Simulation summary

Within PBEsol at r²SCAN's lattice, the N_O–V_O complex in polar orthorhombic HfO₂ (No. 29) (charge +3, at a 3-fold site of O, C1 symmetry, local vibrational mode: the only one, mainly a stretch of O-N) (remark: its lab check passed, but had no case like this; may lie within the host's longitudinal optical band) is found to have a wave number within the harmonic approximation of 838 1/cm.
Within DFT (PBEsol), the band of the antisymmetric C-H stretch of CH2 bonded to two C (one mode per cell) at the reacting site after the step N-H* + Ru(EtCp)(dmpd) → N-Ru(EtCp)* + Hdmpd (dmpd = 2,4-dimethylpentadienyl) on (0001) surface of β-Si₃N₄ bearing 6.0 NH₂ and 6.0 NH per square nanometer (cell area 1.5 nm²) (remark: such values missed their lab check in r2SCAN+rVV10; the product may have lower forms) is found to have a wave number (harmonic) of 2960 1/cm.
Within DFT (PBEsol), the band of the Si-O stretch of OH bonded to Si (mixed with the bend of OH bonded to Si; motion of the slab's own bonds; the higher in wavenumber of 2 such; 2 modes per cell) at the reacting site after the step O-H* + Hf(MeCp)2Me(OMe) → O-Hf(MeCp)2Me* + MeOH on (101) surface of α-cristobalite SiO₂ with 4.9 Q³ silanols/nm² (cell area 1.6 nm²) (remark: such values missed their lab check in r2SCAN+rVV10; the product may have lower forms) is found to have an intensity-weighted band centre (harmonic) of 964 1/cm.
Within r2SCAN meta-GGA, the B_Si–B_Si complex in 3C-SiC (No. 216) (3C polytype, charge -1, Cs symmetry, local vibrational mode: the 2nd highest of 4, mostly of atoms other than the defect's B and B, in a phonon gap) (remark: its lab check passed, but had no case like this) is found to have a wave number within the harmonic approximation of 711 1/cm, an ω_harm (¹¹B → ¹⁰B at both defect B atoms) of 713 1/cm and an ω_harm (one ¹²C → ¹³C, 1.67 Å from defect B) of 694 1/cm.
Within r²SCAN+rVV10, the band of the Si-H stretch of SiH3 bonded to O (the 3rd highest in wavenumber of 3 such; one mode per cell) at the reacting site before the step O-SiH3* + H2O → O-SiH2(OH)* + H2 (earlier: SiH3(NiPr2) binds at O-H and loses NiPr2 as HNiPr2) on amorphous InGaZnO₄ with a surface OH density of 6.9 nm⁻² (cell area 1.2 nm²) (remark: such values missed their lab check in r2SCAN+rVV10; one small patch, and a learned potential made the glass) is found to have a wave number (harmonic) of 2123 1/cm, an anharmonic vibrational frequency in the Morse approximation of 2045 1/cm and a harmonic wavenumber after deuteration (H → D) of 1526 1/cm.